Within vdW-DF-C09, tetragonal Mg4AlSn (space group #123) is found to have an average DOS within approximately ±0.4 eV of the Fermi level of 0.350 states/eV per atom.
a tetragonal MnFe2PtNi2(110) slab (space group #99) (3.7 Å thick layer) was studied in HISS (remark: not the ground state; doubtful: it includes the strain energy of another functional's geometry), where its surface energy σ equals 1.59 J m⁻².
N substituting for O (site 3 of 4) in MgZn3O4 (space group Pmc21) (1 in 16) was studied in r²SCAN, where its cell parameter a equals 3.266 Å, its cell length b equals 11.20 Å, its unit cell dimension c equals 5.182 Å, its ⟨dNN⟩ (dopant site, 4-fold coordination) equals 1.980 Å and its per-atom volume change ΔV/V0 equals 0.319 %.
monoclinic ordered In0.25Al0.125Ga0.625P0.75Sb0.25 (space group #8) was studied in r²SCAN, where its formation energy equals -0.34 eV/atom.
The (11-20) surface of MnNiF6 (space group R-3) (9.9 Å film) was studied in HISS, where its VBM depth below vacuum equals 9.79 eV.
Within HISS, a tetragonal SrAg2Te2(100) slab (space group #139) (4.2 Å thick layer) is found to have a VBM depth below vacuum of 4.38 eV.
Within HSE06, the S_i^{0} defect in orthorhombic CrSCl (space group #59) (24-atom supercell) is found to have a computed width of the largest electronic gap close to EF of 1.744 eV, a computed E_LUMO − E_HOMO of 1.744 eV, a cell spin magnetic moment of 24 μB and a largest atomic spin magnetic moment of 2.936 μB.
Within OFR2, Y2Ge (space group P31m) is found to have an average DOS within approximately ±0.4 eV of the Fermi level of 1.178 states/eV per atom.